DFT results

formula	space group	method	remark	ΔH_f [eV/atom]
triclinic Al3In3S4Se2	P1, No. 1	PET-OMAD-S (machine-learned potential)	-	-0.73
V3Mn2Al	P4/mmm	PET-OMat-S (machine-learned potential)	-	-0.22
rhombohedral S3SeTiW	R3m, No. 160	rVV10	-	-0.98
trigonal Al6As7In2P	P3m1, No. 156	DFT-LDA	doubtful: it includes the strain energy of another functional's geometry	-0.39